Simulation summary

[rev-vdW-DF2] CF3C(O)O adsorbed on Cu(111): closest O(ads)–Cu(surf) contact = 2.01 Å, oxygen–carbon bond length in the adsorbate = 1.26 Å, d(C–C) in the adsorbate = 1.55 Å, maximum C-F bond length within the adsorbate = 1.36 Å